Crystal  Space group  System  Method  Remark  Result
adsorbed OH on a molybdenum (110) surface already covered with 1.7 ethylbenzene molecules per square nanometer  -  1.75 nm² cell, PhEt: ethylbenzene  rev-vdW-DF2  this method missed its lab check on clean surfaces; the search may have missed a lower arrangement of the layer  formation energy w.r.t. H2O(g) + H2(g) -1.23 eV
zinc-blende GaSb  F-43m  Ru on Ga's site  HSE  an unsure finite-size correction; spin-orbit coupling matters here, and is left out; less sure for a partly filled d or f shell; not converged with the cell's size  (−/0) acceptor level above the valence band 0.76 eV; (−/0) acceptor level below the conduction band 0.12 eV
amorphous form of InGaZnO4  -  Ga atom (bonded to 4 O; 2.29 Å from the defect) at interstitial H (charge +1; as a hydroxyl; nearest metals Ga at 2.3 Å, Zn at 2.4 Å, Zn at 2.6 Å, In at 2.8 Å and In at 2.8 Å)  LAK on r2SCAN geometries  such values missed their lab check; a learned potential made the glass; includes a lasting rearrangement of the glass  C_Q(⁷¹Ga) 15.0 MHz
O vacancy that has trapped two H in amorphous In–Ga oxide of composition In:Ga = 2:1  -  -  r²SCAN  a learned potential made the glass; not checked against measurements; in r2SCAN it would probably ionise first at most sites  site-to-site standard deviation of the lowest H hopping barrier, metal-to-metal hops, q = 0 0.45 eV